DFT results

Task: estimate the AK13 result for a neutral Y vacancy (site 2 of 3) in Y3Sc4AlN8 in P2 (32-atom cell) (remark: doubtful: the moment doesn't fit the electron count, so bands are partly filled on this k-mesh).
Answer: cell spin magnetic moment 2.441 μB and largest local magnetic moment (spin contribution) 0.291 μB

Task: estimate the DFT-LDA result for Se on the Ag site (Se_{Ag}) (site 1 of 2) in silver thiophosphate in #31 (substitution level 1/12).
Answer: cell spin magnetic moment 0.998 μB and largest local magnetic moment (spin contribution) 0.231 μB

Task: estimate the rVV10 result for S on the Cl site (S_{Cl}) (site 2 of 4) in gallium(I) tetrachloroaluminate in #14 (substitution level 1/16).
Answer: cell spin magnetic moment 1 μB

Q: What does DFT-LDA give for a neutral vacant Cl site (Va_{Cl}) (next to 2 Mg and 1 V) in MgV₂Cl₆ in #12 (calculated in a cell of 27 atoms) (remark: not the ground state)?
A: The cell spin magnetic moment is 19 μB and the largest local magnetic moment (spin contribution) is 3.635 μB.